SiTe2 [I-42d] by r2SCAN+rVV10 → mass per unit volume 4.73 g/cm^3, E<sub>hull</sub> (compound itself excluded from the hull) 3 meV per atom, cohesive energy 3.35 eV atom⁻¹ [measured: SiTe2 (phase not stated): density = 4.39 g/cm³]
rhombohedral La<sub>3</sub>Mg<sub>2</sub>N<sub>4</sub> [R-3m, rhombohedral] by r2SCAN+rVV10 → magnetic moment 0.0 μB/atom